We ran r2SCAN+rVV10 on rhombohedral Sb2Po2Se (R-3m) and found that its density of states at the Fermi level with spin-orbit coupling is 0.006 per eV per atom.